Calculations on tetragonal MgMo₂Si₂ (space group P4/mbm, No. 127) with DFT (PBEsol) yield an electronic DOS in a window of about ±0.2 eV centered on the Fermi energy of 0.226 states/eV per atom, an arithmetic mean of the Voigt and Reuss shear moduli of 114.3 GPa, a Hill-averaged Young's modulus of 283.9 GPa, a c11 of 304.0 GPa, a c12 of 97.86 GPa and a c13 of 126.8 GPa. With HSE06 hybrid DFT, we obtain for CaScSe2 (space group R-3m) an electronic DOS in a window of about ±0.2 eV centered on the Fermi energy of 0.388 states/eV per atom and an average Fermi velocity of 5.685 10⁵ m/s.